DFT-LDA run on spinel Y2CdS4 (Fd-3m), at 1.5 GPa finished: mean electron mass = 0.21 m_e
PET-OMat-S (machine-learned potential) run on WCrO4 (P-421m), +1.5% biaxial strain in the (110) plane (remark: doubtful: it relaxed to a cell whose proportions differ from the given one's by over 8%) finished: energy relative to the unstrained cell = 7.820 meV/atom, mean in-plane stress, positive in tension = 7.185 GPa
HSE06@PBE run on AlGa3SbAs3 (Pm) (remark: doubtful: the step to a band edge, which was taken from another method's bands, may not hold here) finished: calculated band gap = 0.99 eV
MACE-MPA-0 (machine-learned potential) run on In3As2Sb (Cm), Cm site ordering, fraction of unlike pairs = 44% finished: energy of formation = -0.19 eV/atom